Compound; Space group; Theory; Computed offset of the lowest direct bandgap above the fundamental bandgap with the GLLB-SC functional [eV]
Ba₂SrY₂Cu₂PtO₁₀; C2/m, No. 12; GLLB-SC; 0.12
TiGeO3; R-3; GLLB-SC; 0.46